DFT results

Task: estimate the r2SCAN on HSE06 geometries result for a beryllium-on-boron substitution (Be_B) in hexagonal BN (at the measured lattice, charge 0, spin 1/2, about C2v symmetry, nucleus: N with 3 B at 1.44 to 1.45 Å, 4.24 Å from the atom with the most spin) (remark: in a test radical the isotropic part was over 25% off the all-electron value).
Answer: isotropic ¹⁴N hyperfine coupling a 3.33 MHz and axial ¹⁴N hyperfine coupling b (A∥ = a + 2b) 2.77 MHz